Calculated properties

Compound	Case	Theory	Mean ruthenium–carboxyl oxygen bond length [angstrom]	Mean Ru–O(water) bond distance [angstrom]	Number of solute–outer water hydrogen bonds with the solute as donor	Count of accepted hydrogen bonds from outer-sphere water
aqueous [Ru(C<sub>2</sub>H<sub>3</sub>O<sub>2</sub>)<sub>3</sub>(H<sub>2</sub>O)<sub>3</sub>] complex	octahedral, doublet, ligand bound by 3 carboxyl O; ligand, in any protonation state: acetate	B3LYP-D4/C-PCM with 12 explicit outer waters	2.044	2.069	3	6